First-principles data

rev-vdW-DF2//r²SCAN+rVV10 predicts that the reaction HCl(g) → HCl(surface, split or whole) on rearranged bare (010)-oriented beta-Ga2O3 surface that has adsorbed 10.2 × 10¹⁴ HCl molecules/cm² (1.37 nm² supercell) (remark: not checked against measurements; a rebuilt layer, which a real surface needn't reach) has a mean reaction energy (from zero up to this coverage) of -1.42 eV and a mean reaction energy (from 7.3 per nm² up to this coverage) of -0.72 eV.